CrN33O15Zr31 [P1] by r2SCAN → bulk modulus 204 GPa
Li4CdZnIn4Se4S6 [P21/m] by r²SCAN+rVV10 → bulk modulus 42 GPa
Al6F27RbSi2 [R32] by r2SCAN → bulk modulus 44 GPa
SmNi4P2 (samarium nickel phosphide) [Pnnm] by LDA → bulk modulus 194 GPa